r²SCAN gives one sulfur atom introduced into the amorphous Ru50Ta50 structure (in one cell, at the highest saddle of the easiest endless path, with nearby atoms Ru 2.30, Ta 2.32, Ta 2.34, Ta 2.41, Ru 2.64, Ta 2.66, Ta 2.89 Å away) (remark: a learned potential made the glass; no mode is imaginary here, as the unstable one also moves the host) a sulfur vibrational wavenumber in the fixed host (lowest of three modes) of 145 cm-1, an intermediate of the three vibrational eigenfrequencies of the S atom in a static host of 350 cm-1 and a highest of the three S vibrational frequencies with host atoms fixed of 465 cm-1.
rev-vdW-DF2 gives subsurface interstitial S under the Pt(111) surface (2.1 S atoms/nm², most stable site up to 2.15 Å deep) a ν_min(S) (lowest of 3 modes, fixed host) of 341 cm-1, a S vib. freq. (fixed host, 2nd highest of 3 modes) of 344 cm-1 and a highest of the three vibrational frequencies of S (host atoms fixed) of 362 cm-1.